Calculated properties

Q: What does r2SCAN+rVV10 give for Co(0001) on Al2SiO5(101) (andalusite structure)?
A: The film–substrate separation is 1.62 angstrom.

Q: What does r2SCAN+rVV10 give for P4/mmm BaNb4O6(001) on R-3m Bi2Se3(0001)?
A: The minimum atom–atom distance between film and substrate is 3.18 angstrom and the dipole potential step across the interface is -3.13 eV.

Task: estimate the r2SCAN+rVV10 result for P6/mmm YCu5(10-10) on Amm2 SrNb6O16(010) (remark: this method failed a lab check: work of separation).
Answer: W_sep 2.79 J/m²

Task: estimate the r2SCAN+rVV10 with HSE06 band edges result for the NbRu(101)/LaSF(001) interface (remark: this method failed a lab check: a barrier's change between two metals on one substrate).
Answer: electron Schottky barrier -0.25 eV and hole Schottky barrier 2.61 eV

Q: What does r2SCAN+rVV10 give for the Au(111)/Sr2Sn(100) interface?
A: The minimum atom–atom distance between film and substrate is 2.58 angstrom and the dipole potential step across the interface is 2.93 eV.

Task: estimate the r2SCAN with HSE06 band edges result for crystalline Ag3Os deposited on a-ZrO2, with 2 interfacial O atoms per nm² (remark: a learned potential made the glass; doubtful).
Answer: hole Schottky barrier 3.074 eV

Task: estimate the r2SCAN+rVV10 with HSE06 band edges result for the Ge2ON2(010)/LiRhO2(0001) heterointerface.
Answer: valence-band edge of the film above that of the substrate -0.88 eV and conduction-band edge of the film above that of the substrate 0.19 eV

Task: estimate the r2SCAN+rVV10 result for the hexagonal La(0001)/cubic ZrO2(111) interface (remark: this method failed a lab check: work of separation).
Answer: W_sep 1.60 J/m²